crystal  space group  case  method  remark  surface energy [J/m2]
(001) AlIn6 surface  C2/m  9.4 Å thick  DFT-PBE  -  0.4
(110) AuMn2Ni surface  P4/mmm  6.3 Å thick  DFT (LDA)  -  2.2
(001) orthorhombic BaCl2 surface  -  18.7 Å thick  DFT-r2SCAN  -  0.3
(100) BaBiSr surface  Imm2  10.3 Å thick  RPBE  doubtful: it includes the strain energy of another functional's geometry  0.3